Calculated properties

We ran rev-vdW-DF2 on AlCl2F adsorbed on Al/Rh-terminated RhAl(110) (remark: this method missed its lab check on binding energies; some starts fell apart, so it may be short-lived) and found that its harmonic free energy of adsorption at 10 Pa (200 °C) is -0.73 eV, its harmonic free energy of adsorption at 10 Pa (300 °C) is -0.46 eV and its harmonic free energy of adsorption at 10 Pa (400 °C) is -0.21 eV.
When a vacancy of As next to interstitial H in zinc-blende GaAs (F-43m) (charge +1, spin 1/2, about Cs symmetry, nucleus: Ga with 4 As at 2.45 to 2.47 Å, 4.09 Å from the atom with the most spin, mean of 2 alike) is calculated with PBEsol on HSE06 geometries (remark: this charge is never the stable one; the isotropic part lacks core polarization), the isotropic ⁶⁹Ga hyperfine coupling a is 83.0 MHz and the axial ⁶⁹Ga hyperfine coupling b (A∥ = a + 2b) is 3.67 MHz.
When an N atom (bonded to 1 Si at 1.73 Å and 3 Hf at 2.23 to 2.42 Å; 0.3 Å into the amorphous HfO2 from the SiO2/HfO2 interface nearest the channel's upper face) in a stack of HfO2/nitrided SiO2 bilayer on a (001)-oriented silicon substrate is calculated with PBEsol ΔSCF on HSE06 geometries (remark: atoms' shifts narrowly missed their lab check; one small model of the interface), the core-level N 1s binding energy (from the valence band maximum of Si, calibrated to one measured line) is 396.86 eV.
When the gas-phase reaction SeMeCl → SeCl + Me is calculated with r2SCAN-D4//PBE0-D3(BJ), the bond dissociation enthalpy at 298 K is 239.7 kJ/mol.
When polar orthorhombic HfO2 with C substituting for 6.25% of the cations (zero external stress, one Hf30C2O64 SQS supercell, one domain, index 1 for the long axis and 3 for the polar axis, pointing along P relative to fluorite) is calculated with DFT-HSE06 (remark: not checked against measurements), the piezoelectric constant e33 is -0.67 C/m², the piezoelectric constant e31 is -1.61 C/m², the piezoelectric constant e32 is -1.15 C/m², the piezoelectric constant e15 is -0.30 C/m² and the piezoelectric constant e24 is 0.40 C/m².
When a Br atom (bonded to Al of the surface) of reacted HBr (split into Br (on Al) and H (on N)) on pristine AlN(10-10) (areal coverage of 1.08 per square nanometer) is calculated with r2SCAN on r2SCAN+rVV10 geometries (remark: other products may be lower), the Bader charge of Br (ground state) is -0.81 e, the Bader charge of Br (with the core hole, counting its charge) is 0.02 e and the adsorbate's gain of Bader electrons with the core hole (which overstates the charge transfer) is 0.17.
We ran ωB97M-V//ωB97X-D3(BJ) on the dissociative (e,2e) reaction of gas-phase TaCl5 leading to neutral TaCl4 and the Cl⁺ ion (remark: not checked against measurements) and found that its thermochemical threshold energy at 0 K is 16.50 eV.
When an isolated Ir⁰–Pb⁰ atom pair (lowest-lying state found, unrestricted orbitals) is calculated with scalar-relativistic r2SCAN, the expectation value of S² (1.6 Å apart) is 0.76, the expectation value of S² (1.8 Å apart) is 0.76, the expectation value of S² (2 Å apart) is 0.77, the expectation value of S² (2.2 Å apart) is 0.80 and the expectation value of S² (2.4 Å apart) is 0.90.